First-principles data

Task: estimate the vdW-DF-C09 result for LiY2Zn8In in Pmmm.
Answer: formation enthalpy -0.3 eV/atom

Task: estimate the GFN1-xTB (tight binding) result for Mo3ReS8 in P-6m2 (at 1.5 GPa) (remark: doubtful: it relaxed to a cell whose proportions differ from the given one's by over 8%).
Answer: N(E) within ~0.4 eV of E_F 0.212 states/eV per atom